HfTaTi2N2 (hafnium tantalum titanium nitride) [Pm] was studied in optB88-vdW, where its density of states within about 0.2 eV of the Fermi level equals 0.471 states/eV per atom.

Within PBEsol, AlPdAu6 [I4/mmm] (on the lattice of MgPdAu6) (remark: without LO-TO splitting) is found to have a highest zone-center phonon frequency of 210 cm-1.

Within HSE06, PbSnSSe [R-3m] (-2% biaxial strain in the (0001) plane) is found to have an energy relative to the unstrained cell of 6.213 meV/atom and a mean in-plane stress, positive in tension of -1.826 GPa.

Within r2SCAN, intermetallic VCr3W2 [Amm2] is found to have a density of states within about 0.4 eV of the Fermi level of 0.509 states/eV per atom, a highest zone-centre vibration of the computed cell of 366.4 cm⁻¹ and an energy of mixing from V2W and Cr2W in the I4/mmm structure of -42.85 meV/atom.

Ca2PdAuP2 (calcium palladium gold phosphide) [P-6m2] was studied in MACE-MPA-0 (machine-learned potential) (remark: without LO-TO splitting), where its highest zone-center phonon frequency equals 250 cm-1.

Within PBEsol, LaMn2O6 (lanthanum manganese oxide) [P-31m] is found to have a transverse speed of sound in a polycrystal of 3.055 km/s and an elastic Debye temperature of 448.5 K.

Within HSE06+D3, TiAsPS6 [R3] is found to have a volume of 23.5 Å³/atom.

Within LDA (VWN), 1T-zirconium(IV) telluride (+2% uniaxial strain along [11-20]) is found to have a density of states within about 0.2 eV of the Fermi level of 0.312 states/eV per atom and a mean Fermi velocity of 4.184 10⁵ m/s.